DFT results

compound  system  theory  remark  result
(0001) face of beta-Si₃N₄ carrying 6.0 OH and 6.0 NH groups per square nanometer  etch step (*N)2(*NH)Si(OH) + HF(g) → (*N)(*NH)SiF(OH) + *NH (HF breaking the Si-N back bond (to *N), with a neighbouring group of the surface as the proton's relay), lateral cell size: 1.50 nm²  HSE06-D3(BJ)//r2SCAN+rVV10  one edge is a state of the slab's back; the surface is metastable, as it has a lower form  calculated thin-slab bandgap (before the etch step, surface states included) 5.02 eV; highest occupied level of the slab relative to the vacuum level before reaction -7.26 eV; E_LUMO (slab, before reaction, vs. vacuum) -2.24 eV; calculated Eg of the thin slab with adsorbed products, surface states included 5.03 eV
Si(100)-(2×1), with one H on each dimer atom  etch step (*Si)2(*SiH)SiH + HCl(g) → (*Si)2SiHCl + *SiH2 (HCl breaking the Si-Si dimer bond; doped with As; As in place of a subsurface Si, two bonds from the site), 1.18 nm² cell  HSE06-D3(BJ)//r2SCAN+rVV10  its k-points omit Γ, so the gap may be too wide  calculated E_gap (thin slab, incl. surface states, TS) 1.15 eV